crystal & space group & system & theory & remark & equilibrium activation energy of diffusion by C vacancies, from its most stable site (Ti-rich) [eV] & equilibrium activation energy of diffusion by C vacancies, from its most stable site (C-rich) [eV] \\
\hline
titanium carbide & Fm-3m & solute Sb atoms, chemical-potential range limited by precipitation of the pure elements or by vacancies forming spontaneously, without other compounds as competing phases & r²SCAN & this method missed its lab check & 2.98 & 5.38 \\